DFT results

At the HSE06@PBE level, rhombohedral CdMgSe2 (space group R3m) shows a theoretical direct band gap of 2.065 eV.

According to optB88-vdW, trigonal ZrSSe (space group P3m1) (+2.4% strain along [11-20], no Poisson relaxation) has a theoretical direct band gap of 1.095 eV.